Simulation summary

| Compound | Case | Theory | Remark | Activation barrier (from the adsorbed state) [eV] |
|---|---|---|---|---|
| pristine (100) surface of TiN | reaction [C3H4F3S]* + Ru(tmm)(CO)3 → [C3H4F3S]Ru(tmm)(CO)2* + CO (Ru(tmm)(CO)3 = tricarbonyl(trimethylenemethane)ruthenium) at a full inhibitor layer of CF3C2H4SH (bound by CF3C2H4SH → C3H4SF3* + ½ H2; 5.6 per nm²), less one molecule per cell,, 1.78 nm² cell | rev-vdW-DF2//r²SCAN+rVV10 | not checked against measurements; from a constrained structure, not a true saddle; its electronic state is in doubt | 4.80 |